compound  space group  theory  remark  result
Ta6Ru5Pt  Immm  r²SCAN  -  interband contribution to ε_2 at 0.5 eV 98; interband contribution to ε_2 at 0.75 eV 48; interband contribution to ε_2 at 1 eV 25; interband contribution to ε_2 at 1.25 eV 17; interband contribution to ε_2 at 1.5 eV 18; interband contribution to ε_2 at 2 eV 25
Y2GaTe  Cmcm  r2SCAN+rVV10  -  elastic stiffness C44 34.2 GPa; elastic stiffness C55 80.4 GPa; elastic stiffness C66 36.8 GPa
Ba2IrPtGe  P4/nmm  r²SCAN  -  mean imaginary dielectric constant ε₂ due to interband transitions at wavelengths of 800 to 2500 nm 16
Sr2Pt2In  Immm  r²SCAN  -  modulus of the indium nuclear quadrupole coupling e²Qq/h 308 MHz; highest NQR transition frequency for In 50.7 MHz
Cs2BaNpO5  Immm  r2SCAN+U  -  magnitude of the spin contribution to the neptunium magnetic moment in the presence of SOC 0.97 Bohr magnetons
AuZn  I4_1/amd  r²SCAN  -  density of states at the Fermi level 0.18 per eV per atom
Mg2Pd4AuBi  R-3m  r²SCAN  -  Re ε_r at 633 nm wavelength -5.2; imaginary permittivity ε″ at 633 nm 13
Pd4Cu5As  C2/m  r²SCAN  -  worst-axis resistivity scaling figure of merit ρ_0 × λ 24.1 ×10⁻¹⁶ Ω m²
Rh2FeSb  I4/mmm  r²SCAN  -  average atomic basin volume of rhodium from Bader analysis 16.1 Å3; average atomic basin volume of iron from Bader analysis 10.7 Å3; average atomic basin volume of antimony from Bader analysis 16.5 Å3
BaAgAsSe3  C2/m  r2SCAN+rVV10  -  electron DOS effective mass 0.64 m_e; effective density of states for electrons at room temperature 1.3e+19 per cm³; energy difference between the first and second conduction bands 0.36 eV; effective mass (holes) 1.3 m_e; hole DOS effective mass 2.1 m_e; effective density of states in the valence band at room temperature 7.4e+19 per cm³
diholmium triselenide (Ho2Se3)  Fddd  r2SCAN+rVV10 shifted to the HSE06 gap  4f levels left out  calculated E_onset − E_g 0.77 eV; direct optical absorption onset E_onset at 10 μm⁻¹ 2.96 eV; α_dir(589 nm) 0.00 per μm; ideal solar conversion efficiency of a 0.5 micron thick PV cell without phonon-assisted absorption 6.6 %
Hf2CrFe3  R-3m  r²SCAN  -  density of states at the Fermi level 0.78 per eV per atom